Calculated properties

[PET-OMat-S (machine-learned potential)] Ag2CuTaTe4 in P-42m: formation energy = -0.26 eV per atom
[DFT (PBEsol)] Ti6C3N2 in C2/m, no. 12: formation energy = -1.35 eV per atom
[hybrid DFT (HSE06)] Ge6S3Se2Te in Cm, no. 8 (remark: doubtful: it relaxed to a cell whose proportions differ from the given one's by over 8%): formation energy = -0.15 eV per atom
[hybrid DFT (HSE06)] Pd2Sn in P-62m: formation energy = -0.74 eV per atom